DFT results

Ba6PtTi2O11 (Immm) by r2SCAN+rVV10 -> calculated Kane energy E_P of the lowest direct interband transition 0.00 eV